Calculated properties

Q: What does MS-PBEl give for Ti2AlC MAX phase (P63/mmc) (+2% uniaxial strain along [0001])?
A: The calculated band gap Eg is 0.00 eV.
In experiments on unstrained Ti2AlC (MAX phase, P63/mmc), the band gap is 0 eV (a metal, no gap).

Task: estimate the MACE-MPA-0 (machine-learned potential) result for Pd5Au (Cmmm).
Answer: ΔEf -0.03 eV atom⁻¹